{"compound": "film of cubic YZn(110) on rhombohedral indium monoselenide (0001)", "method": "r²SCAN+rVV10", "shortest interatomic distance across the interface [angstrom]": 2.47, "interface dipole [eV]": -1.65}
{"compound": "P4/mmm TiAlN2(001) [rock salt (100)] on F-43m BeS(110)", "method": "r²SCAN+rVV10", "shortest interatomic distance across the interface [angstrom]": 2.63, "interface dipole [eV]": -2.20}
{"compound": "film of hexagonal ruthenium(10-10) on tetragonal zinc cyanamide (100)", "method": "r²SCAN+rVV10", "shortest interatomic distance across the interface [angstrom]": 1.97, "interface dipole [eV]": 0.451}
{"compound": "film of tetragonal tungsten disilicide (110) on cubic thorium dioxide (111)", "method": "r²SCAN+rVV10", "shortest interatomic distance across the interface [angstrom]": 1.74, "interface dipole [eV]": 1.08}
{"compound": "film of 3C-Ag(100) on tetragonal InGaAs2(001) [zincblende (100)], fit 3", "method": "r²SCAN+rVV10", "shortest interatomic distance across the interface [angstrom]": 2.71, "interface dipole [eV]": 0.0115}
{"compound": "film of tetragonal trinickel phosphide (100) on tetragonal K2HgO2(001)", "method": "r²SCAN+rVV10", "shortest interatomic distance across the interface [angstrom]": 1.86, "interface dipole [eV]": 3.47}
{"compound": "P63/mmc Re(10-10) on Pnma BaSi2O5(100)", "method": "r²SCAN+rVV10", "shortest interatomic distance across the interface [angstrom]": 2.19, "interface dipole [eV]": 3.95}
{"compound": "Fd-3m C(110) on Fm-3m HfO2(110), fit 4", "method": "r²SCAN+rVV10", "shortest interatomic distance across the interface [angstrom]": 1.37}
{"compound": "film of hexagonal Ti2AlC(0001) on cubic copper(I) iodide (110)", "method": "r²SCAN+rVV10", "shortest interatomic distance across the interface [angstrom]": 2.52, "interface dipole [eV]": 0.971}
{"compound": "film of monoclinic niobium diarsenide (001) on rhombohedral strontium cyanamide (01-12), fit 4", "method": "r²SCAN+rVV10", "shortest interatomic distance across the interface [angstrom]": 2.18, "interface dipole [eV]": 2.08}
{"compound": "film of face-centered cubic gold(111) on cubic boron phosphide (110), fit 2", "method": "r²SCAN+rVV10", "shortest interatomic distance across the interface [angstrom]": 2.21, "interface dipole [eV]": -0.00895}
{"compound": "film of tetragonal Ir3Si(001) on bixbyite lutetium oxide (100)", "method": "r²SCAN+rVV10", "shortest interatomic distance across the interface [angstrom]": 1.63, "interface dipole [eV]": 0.449}
{"compound": "film of face-centered cubic rhodium(111) on hexagonal BaAgP(0001)", "method": "r²SCAN+rVV10", "shortest interatomic distance across the interface [angstrom]": 2.96, "interface dipole [eV]": 3.53}
{"compound": "film of cubic nickel monoaluminide (110) on rhombohedral sodium bifluoride (01-12)", "method": "r²SCAN+rVV10", "shortest interatomic distance across the interface [angstrom]": 1.92, "interface dipole [eV]": 1.32}
{"compound": "film of cubic lanthanum(100) on zinc-blende boron nitride (110)", "method": "r²SCAN+rVV10", "shortest interatomic distance across the interface [angstrom]": 2.46, "interface dipole [eV]": -1.97}
{"compound": "R-3m RbDyS2(10-14) on P4mm PbTiO3(210)", "method": "r²SCAN+rVV10", "shortest interatomic distance across the interface [angstrom]": 2.24, "interface dipole [eV]": -0.603}
{"compound": "P63/mmc BN(0001) on Fd-3m Si(111), fit 2", "method": "r²SCAN+rVV10", "shortest interatomic distance across the interface [angstrom]": 2.97}
{"compound": "R-3m PtCoO2(0001) on R-3m NaTlO2(10-14)", "method": "r²SCAN+rVV10", "shortest interatomic distance across the interface [angstrom]": 2.03, "interface dipole [eV]": 1.71}
{"compound": "film of cubic thorium mononitride (100) on anti-K2NiF4-type Ca4Bi2O(001)", "method": "r²SCAN+rVV10", "shortest interatomic distance across the interface [angstrom]": 2.40, "interface dipole [eV]": -0.110}
{"compound": "film of 6H silicon carbide (10-10) on tetragonal barium orthostannate (001)", "method": "r²SCAN+rVV10", "shortest interatomic distance across the interface [angstrom]": 1.61}
{"compound": "film of CsCl-type YAg(100) on orthorhombic Si2CN4(100)", "method": "r²SCAN+rVV10", "shortest interatomic distance across the interface [angstrom]": 2.39, "interface dipole [eV]": -0.480}
{"compound": "film of orthorhombic SrSn(010) on hexagonal nickel antimonide (0001)", "method": "r²SCAN+rVV10", "shortest interatomic distance across the interface [angstrom]": 2.51, "Φ(SrSn) − Φ(NiSb) [eV]": -2.48}
{"compound": "film of cubic LaPt2(100) on cubic indium phosphide (100)", "method": "r²SCAN+rVV10", "shortest interatomic distance across the interface [angstrom]": 2.57, "interface dipole [eV]": -1.56}
{"compound": "film of body-centered cubic tungsten(110) on tetragonal AlGaAs2(100) [zincblende (110)], fit 2", "method": "r²SCAN+rVV10", "shortest interatomic distance across the interface [angstrom]": 2.52, "interface dipole [eV]": 0.514}
{"compound": "film of CaF2-type nickel disilicide (111) on trigonal CaIr2P2(0001)", "method": "r²SCAN+rVV10", "shortest interatomic distance across the interface [angstrom]": 2.20, "interface dipole [eV]": 0.472}
{"compound": "film of hexagonal vanadium aluminum carbide (0001) on trigonal BaMg2Sb2(0001), fit 2", "method": "r²SCAN+rVV10", "shortest interatomic distance across the interface [angstrom]": 2.70, "interface dipole [eV]": 1.78}
{"compound": "film of fcc copper(111) on trigonal magnesium antimonide (0001)", "method": "r²SCAN+rVV10", "shortest interatomic distance across the interface [angstrom]": 2.56, "interface dipole [eV]": 2.11}
{"compound": "film of cubic calcium(100) on trigonal lanthanum oxysulfide (01-11)", "method": "r²SCAN+rVV10", "shortest interatomic distance across the interface [angstrom]": 2.24, "interface dipole [eV]": 0.714}
{"compound": "P63/mmc Zr(10-11) on I-42d AgInTe2(110)", "method": "r²SCAN+rVV10", "shortest interatomic distance across the interface [angstrom]": 2.82, "interface dipole [eV]": -0.598}
{"compound": "P-6m2 NbN(10-10) on Amm2 KNbO3(100)", "method": "r²SCAN+rVV10", "shortest interatomic distance across the interface [angstrom]": 1.87, "interface dipole [eV]": 3.48}
{"compound": "film of hexagonal AuSn(10-11) on tetragonal Ba2OTe(001)", "method": "r²SCAN+rVV10", "shortest interatomic distance across the interface [angstrom]": 2.70, "interface dipole [eV]": 1.65}
{"compound": "film of cubic barium sulfide (100) on cubic silicon(100), fit 3", "method": "r²SCAN+rVV10", "shortest interatomic distance across the interface [angstrom]": 2.20, "interface dipole [eV]": -1.82}